α-cristobalite SiO2(101) with 4.9 single silanols per nm², then modified (OH replaced by Cl: 1.2 per nm²), recoil ejection of Si from the surface, one trajectory with 30.48 eV imparted along the outward normal to Si lying 2.77 Å below the uppermost atom and held to the surface by 4 Si-O bonds, 1.63 nm² surface cell at 0 K; r2SCAN molecular dynamics; gain in potential energy (at 35.39 fs) 20.47 eV; gain in potential energy (at 42.57 fs) 21.80 eV; gain in potential energy (at 53.07 fs) 22.29 eV; gain in potential energy (at 63.57 fs) 23.01 eV; gain in potential energy (at 75.57 fs) 23.08 eV
W substituting for Al at the coincidence interface of RuAl(110) with Ti-terminated TiN(111), one solute atom per 1.64 nm², matched at 13:21 surface cells, rotated by 11.3°, TiN strained by 1.7% and -1.2%; DFT (r2SCAN) (remark: not checked against measurements; an idealized interface, with no sites tried inside the TiN); segregation energy from a substitutional site in bulk RuAl (negative if bound) (most stable site) 0.13 eV
clean rutile TiO₂(110) slab, ordered monolayer of the thiol C6HF5S (R-SH → RS* + H*, R = pentafluorophenyl, H* on a surface anion); optB88-vdW on rev-vdW-DF2 geometries (remark: not checked against measurements; sensitive to the slab's thickness; a small difference, which magnifies errors); reaction energy per added molecule (on going from 2.09 to 2.61 per nm², negative if favourable) -0.3 eV
SiH₂Cl₂ adsorbed on the Si-terminated (112) surface of tetragonal WSi₂ precovered with Si at 14.5 nm⁻², in-plane cell area 1.24 nm²; rev-vdW-DF2 (remark: this method missed its lab check on clean surfaces; the surface itself rearranges; the layer rearranges into a lower form than its reference; an adsorbed state may be short-lived; the search may have missed a lower arrangement of the layer); adsorption energy (negative if bound) -0.59 eV; change in adsorption energy from the clean surface (positive if weaker) -0.20 eV